harmonic transition-state theory on optB88-vdW//rev-vdW-DF2 run on RhCl(CO)2* → RhCl(CO)* + CO* on Rh(211) precovered with 10.3 B atoms/nm², 1.07 nm² surface supercell (remark: the same calculation in rev-vdW-DF2 missed its lab check on clean surfaces' barriers; may be too fast, as any rise to the separated fragments isn't counted) finished: log10 of the reaction probability per collision from the gas (300 °C) = 0.0
harmonic transition-state theory on RPBE//rev-vdW-DF2 run on bond cleavage in CH3CH(CH3)OH* yielding CH3CH(CH3)O* and H* on the (110) facet of Mo after preadsorption of 2.3 C5H4Et per nm², 1.75 nm² surface supercell (remark: any barrier to entering the layer is left out; may be too fast, as any rise to the separated fragments isn't counted) finished: log10 of the reaction probability per collision from the gas (300 °C, if the layer doesn't block it) = -12.6
harmonic transition-state theory on RPBE//rev-vdW-DF2 run on reaction Ru(hfac)2(CO)2* → Ru(hfac)(CO)2* + hfac* on Ru(0001) precovered with 23.9 B per nm², 1.59 nm² cell, hfac: hexafluoroacetylacetonate (remark: the surface itself rearranges; the search may have missed a lower arrangement of the layer; only an estimate, as no saddle converged; may be too fast, as any rise to the separated fragments isn't counted) finished: log10 of the reaction probability per collision from the gas (300 °C) = -21.8
harmonic transition-state theory on rev-vdW-DF2 run on dissociation of adsorbed Ir(CH2CHCH2)3 into adsorbed Ir(CH2CHCH2)2(CH2CHCH) and H on CH2CHCH2-precovered Ir(111) (1.9 CH2CHCH2 per nm²), 1.61 nm² surface supercell (remark: this method missed its lab check on clean surfaces' barriers; any barrier to entering the layer is left out; may be too fast, as any rise to the separated fragments isn't counted) finished: log10 of the reaction probability per collision from the gas (300 °C, if the layer doesn't block it) = -1.4